Computed values

plutonium niobium oxide (PuNbO6) (space group #148)
functional: r²SCAN+U
absolute value of eQV_zz/h at the oxygen nucleus: 3.41 MHz
highest pure quadrupole resonance frequency of oxygen: 1.02 MHz

rubidium bismuth mercury bromide (RbBiHg2Br8) (space group #2)
functional: r²SCAN+rVV10
occupation n_4p per Rb atom: 6.0
occupied Rb 4p band center relative to the valence band maximum: -9.44 eV
occupation n_6s per Bi atom: 2.0
occupied Bi 6s band center relative to the valence band maximum: -9.38 eV
occupation n_6p per Bi atom: 2.0
occupation n_5d per Hg atom: 10

actinium gold scandium oxide (AcAu3Sc4O12) (space group #204)
functional: HSE06
computed band gap: 3.4 eV

intermetallic ZnGa12Al6 (space group #148)
functional: r2SCAN
mean Bader basin volume V_Bader of Zn: 15.4 Å³
mean Bader basin volume V_Bader of Ga: 19.7 Å³
mean Bader basin volume V_Bader of Al: 14.2 Å³

intermetallic Sc2MgZn2 (space group #127)
functional: r2SCAN
heat of formation: -0.3 eV atom⁻¹

intermetallic LaAu3Zn9 (space group #12)
functional: r2SCAN
lightness (L*): 85
CIELAB a*: 0.00
color parameter b*: 4
CIE 1976 a,b chroma: 4

HfCs2Br4Cl2 (space group #12)
functional: r²SCAN+rVV10
average net Bader charge per Cs atom: 0.87 e
average net Bader charge per Hf atom: 2.39 e
average net Bader charge per Br atom: -0.67 e
average net Bader charge per Cl atom: -0.71 e

YbPo (space group #225)
functional: r²SCAN+rVV10
occupation n_5d per Yb atom: 1.6
occupied Yb 5d band centre relative to EF: -5.05 eV
occupation n_4f per Yb atom: 13.9
occupied Yb 4f band centre relative to EF: -0.24 eV
occupation n_6p per Po atom: 4.4
occupied Po 6p band centre relative to EF: -3.59 eV

barium tin fluoride (BaSn2F6) (space group #15)
functional: r²SCAN shifted to the HSE06 gap
zero-frequency electronic refractive index: 1.71
optical dielectric constant: 2.93
RI at 589 nm: 1.75
Δn (long-wavelength limit): 0.049
birefringence (λ = 589 nm): 0.060
Abbe's number: 27

Mg2IrAl (space group P63/mmc)
functional: r2SCAN
ε′(633 nm): 3.1
ε″(633 nm): 11

intermetallic CaAu3In2 (space group #191)
functional: r2SCAN
absolute value of eQV_zz/h at the indium nucleus: 181 MHz
highest pure quadrupole resonance frequency of indium: 30.1 MHz

rubidium magnesium indium bromide (Rb2Mg2InBr7) (space group #139)
functional: r²SCAN+rVV10
electron band mass: 0.49 m_e

barium manganese chromium oxide (Ba2MnCrO6) (space group #12)
functional: r²SCAN+U
barium electric field gradient (Vzz): 8.74 ×10²¹ V/m²
barium electric field gradient (EFG) asymmetry parameter: 0.27
absolute value of eQV_zz/h at the barium nucleus: 49.9 MHz
highest pure quadrupole resonance frequency of barium: 25.3 MHz
manganese electric field gradient (Vzz): -3.40 ×10²¹ V/m²
manganese electric field gradient (EFG) asymmetry parameter: 0.09

C6H14Cl4N4 (space group Pnnm)
functional: r²SCAN+rVV10
mean Bader basin volume V_Bader of C: 9.3 Å³
mean Bader basin volume V_Bader of H: 3.0 Å³
mean Bader basin volume V_Bader of N: 12.9 Å³
mean Bader basin volume V_Bader of Cl: 32.6 Å³

Cu5Al (space group Cmmm)
functional: r2SCAN
distance between nearest copper atoms: 2.53 Å
distance between the nearest copper and aluminum atoms: 2.56 Å

intermetallic LaSc2Ag2 (space group #127)
functional: r2SCAN
La 5d partial density of states at the Fermi level per eV per La atom: 1.17
La 4f partial density of states at the Fermi level per eV per La atom: 0.11
Sc 3d partial density of states at the Fermi level per eV per Sc atom: 1.14
Ag 4d partial density of states at the Fermi level per eV per Ag atom: 0.055

intermetallic CaSc2In3 (space group #123)
functional: r2SCAN
absorptive part ε2 of the interband dielectric function averaged from 800 to 2500 nm: 35

indium neptunium fluoride (In3NpF7) (space group #8)
functional: r²SCAN+U
mean Bader basin volume V_Bader of In: 31.4 Å³
mean Bader basin volume V_Bader of Np: 17.4 Å³
mean Bader basin volume V_Bader of F: 17.0 Å³

intermetallic MnPtCu14 (space group #38)
functional: r2SCAN
distance between nearest copper atoms: 2.51 Å
distance between the nearest manganese and copper atoms: 2.56 Å
distance between the nearest platinum and copper atoms: 2.56 Å

SbN2Se2 (space group C2/m)
functional: r²SCAN+rVV10
Sb 5s partial density of states at the Fermi level per eV per Sb atom: 0.50
Sb 5p partial density of states at the Fermi level per eV per Sb atom: 0.036
N 2p partial density of states at the Fermi level per eV per N atom: 0.006
Se 4p partial density of states at the Fermi level per eV per Se atom: 0.88

potassium copper tantalum sulfide (KCu2TaS4) (space group #40)
functional: r²SCAN with spin–orbit coupling
r²SCAN energy gap with spin-orbit interaction: 2.20 eV

zirconium tin chloride (ZrSn2Cl8) (space group #12)
functional: r²SCAN+rVV10
occupation n_4d per Zr atom: 2.4
occupation n_5s per Sn atom: 1.9
occupied Sn 5s band center relative to the valence band maximum: -4.30 eV
occupation n_5p per Sn atom: 1.3
occupation n_3p per Cl atom: 5.4
occupied Cl 3p band center relative to the valence band maximum: -2.27 eV

intermetallic LaNi4Ir (space group #65)
functional: r2SCAN
distance between nearest nickel atoms: 2.44 Å
distance between the nearest nickel and iridium atoms: 2.53 Å
distance between the nearest lanthanum and nickel atoms: 2.90 Å

CaHAt (space group #129)
functional: r2SCAN
r2SCAN band gap before spin-orbit correction: 3.23 eV

CaScInGa (space group P4mm)
functional: r2SCAN
Ca 3d partial density of states at the Fermi level per eV per Ca atom: 0.29
Sc 3d partial density of states at the Fermi level per eV per Sc atom: 0.84
In 5s partial density of states at the Fermi level per eV per In atom: 0.042
In 5p partial density of states at the Fermi level per eV per In atom: 0.32
Ga 4s partial density of states at the Fermi level per eV per Ga atom: 0.038
Ga 4p partial density of states at the Fermi level per eV per Ga atom: 0.35

C4H8AgN3S (space group #11)
functional: r²SCAN+rVV10
mh* (DOS): 12 m_e
effective density of states for holes at room temperature: 1.1e+21 cm^-3
VB1–VB2 splitting: 0.00 eV

CaMn4Si5O15 (space group P-1)
functional: r²SCAN+U
calcium electric field gradient (Vzz): -3.49 ×10²¹ V/m²
calcium electric field gradient (EFG) asymmetry parameter: 0.50
absolute value of eQV_zz/h at the calcium nucleus: 3.44 MHz
highest pure quadrupole resonance frequency of calcium: 0.718 MHz

intermetallic Ba3CaPt (space group #221)
functional: r2SCAN
distance between the nearest barium and platinum atoms: 3.14 Å
distance between the nearest barium and calcium atoms: 4.44 Å

NpCm2O6 (space group #164)
functional: r²SCAN+U
abs(m_spin) on Np (SOC): 1.72 μB
magnitude of the Cm spin magnetic moment with spin-orbit coupling: 5.95 μB
total spin moment (SOC included): 14.56 μB per formula unit

intermetallic TiTaPdCu (space group #99)
functional: r2SCAN
electronic DOS at the Fermi energy: 0.54 per eV per atom

strontium palladium gold germanide (SrPd2AuGe) (space group #129)
functional: r2SCAN
heat of formation: -0.7 eV atom⁻¹

Ba3Fe2TeO9 (space group P63mc)
functional: r²SCAN+U
total magnetic moment per atom: 0.0 μ_B/atom